First-principles data

Calculations on Mo_Ti in LiNbO3-type MgTiO₃ (substituted fraction x = 1/8) with PBEsol+SOC yield a total magnetization of the cell of 1.993 μB, a largest local magnetic moment (spin contribution) of 1.420 μB and a max. abs. orbital moment on a single atom of 0.128 μB.

Calculations on the (10-11) face of Mo₂Al (P-3m1, #164) (8.8-Å-thick slab) with v2-sregTM yield a D(E) averaged from about 0.2 eV below to about 0.2 eV above E_F of 0.684 states/eV per atom.

With r2SCAN+rVV10, we obtain for Ba₂NiN₂ (I4/mmm, #139) a cell volume per atom of 21.1 A^3/atom.

With PBEsol, we obtain for MgIn2Se4 (Fd-3m) an a of 11.29 Å.

Calculations on the (11-20) surface of La2SbSe (R-3m) (11.1 Å film) with TM (remark: doubtful: it includes the strain energy of another functional's geometry) yield a specific surface energy of 1.04 J/m².

Calculations on the (001) face of CaGa₂Al (Pnma, #62) (11.2-Å-thick slab) with WC yield a work function Φ of 3.48 eV.

Calculations on neutral V_Ti (site 2 of 3) in Ti₅In₆ (Immm, #71) (33-atom supercell) with HSE06 yield a D(E) averaged from about 0.4 eV below to about 0.4 eV above E_F of 0.495 states/eV per atom.

Calculations on Mg2LaZn2Sn2 (R-3m) with PBEsol (remark: without LO-TO splitting) yield a highest phonon wavenumber at q = 0 (without LO–TO splitting) of 245 cm⁻¹.

Calculations on Cd_Al in HfGaAl₂ (I4/mmm, #139) (substituted fraction x = 1/18) with optPBE-vdW (remark: doubtful: it includes the strain energy of another functional's geometry) yield a substitution energy E_sub of 0.97 eV.

Calculations on the (10-10) face of Y₃RhIn₂Al₃ (P-62m, #189) (12.3-Å-thick slab) with r2SCAN+SOC yield a D(E) averaged from about 0.2 eV below to about 0.2 eV above E_F of 0.716 states/eV per atom.

Calculations on Lu_Ba in Ba₂BiTaO₆ (C2/m, #12) (substituted fraction x = 1/6) with PBEsol yield an a of 10.45 Å, a unit cell dimension b of 6.039 Å, a c lattice constant of 5.970 Å, a mean dopant-site bond length (CN = 5) of 2.188 Å and a relative change in volume per atom of -0.096 %.

With r2SCAN+rVV10, we obtain for the (10-10) face of NiCu₂Zn₃ (P-3m1, #164) (7.1-Å-thick slab) a computed bandgap energy of 0.00 eV.